wurtzite GaN (space group P63mc), Be on Ga's site next to Zn on Ga's site, charge -1, spin 1/2, about C1 symmetry, nucleus: Ga with 4 N at 1.95 to 1.97 Å, 4.59 Å from the atom with the most spin by PBEsol on HSE06 geometries (remark: the sign means little, as η is near 1) => ⁶⁹Ga quadrupole coupling constant 6.23 MHz
beta-Ga2O3 (space group C2/m), Be on Ga's site next to Sn on Ga's site, charge +1, spin 1/2, on the Ga site with 4 O at a mean 1.84 Å and the Ga site with 6 O at a mean 2.00 Å, about Cs symmetry, nucleus: Ga with 4 O at 1.83 to 1.88 Å, 3.36 Å from the atom with the most spin, mean of 2 alike by PBEsol on HSE06 geometries => ⁶⁹Ga quadrupole coupling constant 20.3 MHz, local spin population from Voronoi analysis 0.000 electrons
indium gallium zinc oxide (space group P2/m, monoclinic), Li–Li complex (Li_Zn–Li_Zn), Ga and Zn ordered in rows, charge -1, spin 1/2, about Cs symmetry, nucleus: Ga with 4 O at 1.84 to 1.86 Å, 2.64 Å from the atom with the most spin by DFT-HSE06 => ⁶⁹Ga quadrupole coupling constant -12.0 MHz, electric field gradient asymmetry parameter 0.82, local spin population from Voronoi analysis -0.003 electrons, integrated s spin density inside the atomic PAW sphere -0.002 electrons, p-orbital spin population in the atom's PAW sphere -0.004 electrons, integrated d spin density inside the atomic PAW sphere 0.001 electrons
alpha-Al2O3 (space group R-3c), Ga on Al's site next to La on Al's site, charge +1, spin 1/2, about C1 symmetry, nucleus: Ga with 5 O at 1.82 to 2.12 Å, part of the defect, 2.36 Å from the atom with the most spin by DFT-HSE06 => ⁶⁹Ga quadrupole coupling constant 27.7 MHz, electric field gradient asymmetry parameter 0.79, local spin population from Voronoi analysis -0.006 electrons, integrated s spin density inside the atomic PAW sphere -0.003 electrons, p-orbital spin population in the atom's PAW sphere -0.007 electrons, integrated d spin density inside the atomic PAW sphere 0.001 electrons